First-principles data

## gaseous NbPhCl4, name: tetrachloro(phenyl)niobium
G0W0@ωB97X-D3(BJ)//ωB97X-D3(BJ) results
remark: not checked against measurements
electron binding energy of occupied level 19, numbered downward from the highest with degenerate levels taken together: 23.8 eV
electron binding energy of occupied level 20, numbered downward from the highest with degenerate levels taken together: 24.5 eV
electron binding energy of occupied level 21, numbered downward from the highest with degenerate levels taken together: 25.1 eV
electron binding energy of occupied level 22, numbered downward from the highest with degenerate levels taken together: 26.7 eV

## gaseous Zn(NiPr2), name: (diisopropylamido)zinc
G0W0@ωB97X-D3(BJ)//ωB97X-D3(BJ) results
remark: not checked against measurements
electron binding energy of occupied level 19, numbered downward from the highest with degenerate levels taken together: 18.3 eV
electron binding energy of occupied level 20, numbered downward from the highest with degenerate levels taken together: 19.3 eV
electron binding energy of occupied level 21, numbered downward from the highest with degenerate levels taken together: 22.2 eV
electron binding energy of occupied level 22, numbered downward from the highest with degenerate levels taken together: 22.8 eV
electron binding energy of occupied level 23, numbered downward from the highest with degenerate levels taken together: 24.8 eV
electron binding energy of occupied level 24, numbered downward from the highest with degenerate levels taken together: 27.1 eV

## gaseous Mo(C4H6)(CO)3, name: (butadiene)tricarbonylmolybdenum
G0W0@ωB97X-D3(BJ)//ωB97X-D3(BJ) results
remark: not checked against measurements
electron binding energy of occupied level 19, numbered downward from the highest with degenerate levels taken together: 26.0 eV
electron binding energy of occupied level 20, numbered downward from the highest with degenerate levels taken together: 33.2 eV
electron binding energy of occupied level 21, numbered downward from the highest with degenerate levels taken together: 34.2 eV

## gaseous CoH(cod), name: (1,5-cyclooctadiene)hydridocobalt
G0W0@ωB97X-D3(BJ)//ωB97X-D3(BJ) results
remark: not checked against measurements; a ground state's spin is unsure
electron binding energy of occupied level 19, numbered downward from the highest with degenerate levels taken together: 13.1 eV
electron binding energy of occupied level 20, numbered downward from the highest with degenerate levels taken together: 13.5 eV
electron binding energy of occupied level 21, numbered downward from the highest with degenerate levels taken together: 14.4 eV
electron binding energy of occupied level 22, numbered downward from the highest with degenerate levels taken together: 14.8 eV
electron binding energy of occupied level 23, numbered downward from the highest with degenerate levels taken together: 15.3 eV
electron binding energy of occupied level 24, numbered downward from the highest with degenerate levels taken together: 15.9 eV

## gaseous RhF2(OH), name: difluoro(hydroxo)rhodium
G0W0@ωB97X-D3(BJ)//ωB97X-D3(BJ) results
remark: not checked against measurements
electron binding energy of occupied level 19, numbered downward from the highest with degenerate levels taken together: 17.8 eV
electron binding energy of occupied level 20, numbered downward from the highest with degenerate levels taken together: 31.4 eV
electron binding energy of occupied level 21, numbered downward from the highest with degenerate levels taken together: 35.7 eV
electron binding energy of occupied level 22, numbered downward from the highest with degenerate levels taken together: 36.3 eV

## gaseous RuCl2(CO), name: carbonyldichlororuthenium
G0W0@ωB97X-D3(BJ)//ωB97X-D3(BJ) results
remark: not checked against measurements
electron binding energy of occupied level 19, numbered downward from the highest with degenerate levels taken together: 35.8 eV

## gaseous Mn(MeCp)(CO)3, name: tricarbonyl(methylcyclopentadienyl)manganese
G0W0@ωB97X-D3(BJ)//ωB97X-D3(BJ) results
remark: not checked against measurements
electron binding energy of occupied level 19, numbered downward from the highest with degenerate levels taken together: 21.9 eV
electron binding energy of occupied level 20, numbered downward from the highest with degenerate levels taken together: 22.9 eV
electron binding energy of occupied level 21, numbered downward from the highest with degenerate levels taken together: 24.4 eV
electron binding energy of occupied level 22, numbered downward from the highest with degenerate levels taken together: 27.6 eV
electron binding energy of occupied level 23, numbered downward from the highest with degenerate levels taken together: 34.1 eV

## gaseous IrCl(PF3), name: chloro(trifluorophosphine)iridium
G0W0@ωB97X-D3(BJ)//ωB97X-D3(BJ) results
remark: not checked against measurements
electron binding energy of occupied level 19, numbered downward from the highest with degenerate levels taken together: 40.5 eV